Computed values

Q: What does HSE12s give for ZrTi2MoZn2 (space group Cmmm) (+1.5% uniaxial strain along [001])?
A: The average volume per atom is 17 A^3/atom.